DFT results

the reaction Al(N(CH3)2)* → Al* + N(CH3)2* on Al/Ni-terminated NiAl(110) precovered with 6.4 O per nm², 0.94 nm² cell
functional: RPBE//rev-vdW-DF2
remark: this method puts whole depositions too far uphill; the search may have missed a lower arrangement of the layer
energy of reaction with all species adsorbed separately: 1.25 eV

methylated a-SiO2 representing SiOCH, with surface densities of 2.8 nm⁻² for Si-CH3 and 1.4 nm⁻² for OH, reaction O-H* + GeH4 → O-GeH3* + H2, 1.45 nm² surface unit cell
functional: r²SCAN+rVV10
remark: not checked against measurements; one patch of a glass that a learned potential made; the slab may have a lower form
reaction energy to the adsorbed products, relative to the separated reactants: -0.34 eV
overall reaction energy, separated reactants to separated products: -0.29 eV
by-product desorption energy: 0.06 eV

surface reaction TiI2_ads + H_ads → TiI_ads + HI_ads on Al-terminated Al3Ti(110)
functional: optB88-vdW//rev-vdW-DF2
remark: this method puts whole depositions too far uphill
energy of reaction with all species adsorbed separately: 2.00 eV

the reaction CH2C(O)CHCHCH* → CH2C(O)CHCCH* + H* on Mo(110)
functional: r²SCAN+rVV10//rev-vdW-DF2
remark: not checked against measurements
energy of reaction with all species adsorbed separately: -0.49 eV

hydroxylated monoclinic ZrO2(-111), with 4.5 bridging OH per nm², reaction RuCp2 → Ru(C5H5)* + C5H5* (RuCp2 = bis(cyclopentadienyl)ruthenium), 1.33 nm² cell
functional: optB88-vdW//r²SCAN+rVV10
remark: not checked against measurements
reaction energy before product desorption, relative to the separated reactants, with the surface annealed: 0.42 eV

scission of SiF2I* into SiF2* and I* on the (011) face of IrSi terminated by Si (axes b < a < c)
functional: r²SCAN+rVV10//rev-vdW-DF2
remark: not checked against measurements
energy of reaction with all species adsorbed separately: -0.64 eV

clean Ru(0001), reaction [C3H7O]* + Hf(NMe2)4 → NMe2* + [C3H7O]Hf(NMe2)3 (Hf(NMe2)4 = tetrakis(dimethylamido)hafnium) at a full inhibitor layer of isopropanol (bound by iPrOH → C3H7O* + ½ H2; 3.8 per nm²), 1.57 nm² surface unit cell
functional: optB88-vdW//r²SCAN+rVV10
remark: not checked against measurements; the separated products may be too high
overall reaction energy, separated reactants to separated products: -0.27 eV

bridged organosilica glass (SiCOH) with 25% CH2 and 75% O bridges (simulated as Si32C16O48H32), reaction Si-O + NH3 → Si-NH2 + H-O of one molecule with one Si-O bond, breaking one 1.62 Å bond, chosen for its low saddle-point energy, between an attacked Si with 4 O ligands and a leaving O linking 2 Si at an angle of 135°
functional: r²SCAN on r²SCAN+rVV10 geometries
remark: the same calculation in r2SCAN+rVV10 missed its lab check on reaction energies; the glass is a bond-switching model
energy change on reaction, starting from the free gas and the gas-free glass (negative when favoured): 0.52 eV